DFT results

Crystal & Functional & Remark & Segregation energy referenced to the solute's lowest-energy site in bulk Rh (negative values favor segregation) [eV] \\
\hline
F migration along the Σ9 (221)[1-10] symmetrical tilt grain boundary in fcc Rh & r2SCAN & this method missed its lab check & -1.23 \\